finite-field PBEsol run on α-cristobalite SiO2(101) with a single-silanol density of 4.9 nm⁻², those unreacted O-H bonds that were held in place (4 per cell) around the step O-H* + SiMe3(NC4H8) → O-SiMe2(NC4H8)* + CH4, simulation cell of 1.6 nm² (remark: not checked against measurements; each bond is taken as a local mode) finished: total infrared stretching intensity before the reaction step, polarised perpendicular to the surface = 24 km/mol